Calculated properties

[B2GP-PLYP-D3(BJ)//ωB97X-D3(BJ)] gaseous AuI2, name: gold diiodide (remark: not checked against measurements): vertical ionization energy = 8.89 eV
[r2SCAN-D4//ωB97X-D3(BJ)] gaseous Ru(CO)2(PF3), name: dicarbonyl(trifluorophosphine)ruthenium (remark: not checked against measurements): vertical ionization energy = 8.14 eV, adiabatic ionization energy = 7.51 eV, vertical electron affinity = 1.72 eV, adiabatic electron affinity = 2.19 eV, anion vertical detachment energy = 2.58 eV
[r2SCAN-D4//ωB97X-D3(BJ)] gaseous AlH(NEtMe), name: (ethylmethylamido)hydridoaluminium (remark: not checked against measurements): vertical ionization energy = 7.43 eV, adiabatic ionization energy = 6.34 eV, vertical electron affinity = 0.44 eV, adiabatic electron affinity = 0.92 eV, anion vertical detachment energy = 1.17 eV
[PBE0-D3(BJ)//ωB97X-D3(BJ)] gaseous CF2ClI, name: chlorodifluoroiodomethane: vertical ionization energy = 10.09 eV, adiabatic ionization energy = 9.91 eV
[r2SCAN-D4//ωB97X-D3(BJ)] gaseous ScH(OMe)2, name: hydridodimethoxoscandium (remark: not checked against measurements): vertical ionization energy = 8.72 eV, adiabatic ionization energy = 8.39 eV, vertical electron affinity = 0.33 eV, adiabatic electron affinity = 0.53 eV, anion vertical detachment energy = 0.65 eV
[r2SCAN-D4//ωB97X-D3(BJ)] gaseous Mo(CO)(NH3), name: ammine(carbonyl)molybdenum (remark: not checked against measurements): vertical ionization energy = 5.82 eV, adiabatic ionization energy = 5.61 eV, vertical electron affinity = 0.49 eV, adiabatic electron affinity = 0.54 eV, anion vertical detachment energy = 0.52 eV
[B2GP-PLYP-D3(BJ)//ωB97X-D3(BJ)] gaseous WO, name: tungsten monoxide (remark: not checked against measurements; a ground state's spin is unsure): vertical ionization energy = 7.89 eV, adiabatic ionization energy = 7.88 eV
[B2GP-PLYP-D3(BJ)//ωB97X-D3(BJ)] gaseous Co(CO)2(NO)(NCMe), name: (acetonitrile)dicarbonyl(nitrosyl)cobalt (remark: not checked against measurements): vertical ionization energy = 7.71 eV, adiabatic ionization energy = 6.49 eV
[PBE0-D3(BJ)//ωB97X-D3(BJ)] gaseous GeMe2(iPr), name: isopropyldimethylgermanium (remark: not checked against measurements): vertical ionization energy = 7.08 eV, adiabatic ionization energy = 6.15 eV, vertical electron affinity = 0.47 eV, adiabatic electron affinity = 1.20 eV, anion vertical detachment energy = 1.69 eV
[r2SCAN-D4//ωB97X-D3(BJ)] gaseous InMeCl, name: chloro(methyl)indium (remark: not checked against measurements): vertical ionization energy = 8.01 eV, adiabatic ionization energy = 7.04 eV, vertical electron affinity = 1.54 eV, adiabatic electron affinity = 1.99 eV, anion vertical detachment energy = 2.21 eV
[r2SCAN-D4//ωB97X-D3(BJ)] gaseous RuS2, name: ruthenium disulfide (remark: not checked against measurements; the double hybrid and the other functionals disagree; a ground state's spin is unsure): vertical ionization energy = 8.55 eV
[B2GP-PLYP-D3(BJ)//ωB97X-D3(BJ)] gaseous NiCl2(OH2), name: aquadichloronickel (remark: not checked against measurements; an electronic state is unsure): vertical ionization energy = 10.80 eV
[r2SCAN-D4//ωB97X-D3(BJ)] gaseous C2H, name: ethynyl radical (remark: not checked against measurements): vertical ionization energy = 11.47 eV, vertical electron affinity = 2.78 eV, anion vertical detachment energy = 2.92 eV
[r2SCAN-D4//ωB97X-D3(BJ)] gaseous Ga(MeCp)Me2, name: dimethyl(methylcyclopentadienyl)gallium (remark: not checked against measurements): vertical ionization energy = 7.82 eV, adiabatic ionization energy = 7.27 eV, adiabatic electron affinity = 0.25 eV, anion vertical detachment energy = 1.24 eV
[PBE0-D3(BJ)//ωB97X-D3(BJ)] gaseous AlMe(nPr), name: methyl(propyl)aluminium (remark: not checked against measurements): vertical ionization energy = 6.83 eV, vertical electron affinity = 0.45 eV, adiabatic electron affinity = 0.86 eV, anion vertical detachment energy = 1.07 eV
[r2SCAN-D4//ωB97X-D3(BJ)] gaseous TaCl4(OAc), name: (acetato)tetrachlorotantalum (remark: not checked against measurements): vertical ionization energy = 10.27 eV, adiabatic ionization energy = 9.78 eV, vertical electron affinity = 1.90 eV, adiabatic electron affinity = 2.14 eV, anion vertical detachment energy = 2.41 eV